DFT results

* (010) CaMgSi surface (Pnma), 11.0 Å film: DFT-PBE ionization energy 3.00 eV
* BN (P-6m2), sheet, 3 layers: SCAN electron affinity 1.12 eV; vs lab value: BN (cubic, F-43m): electron affinity = -0.3 eV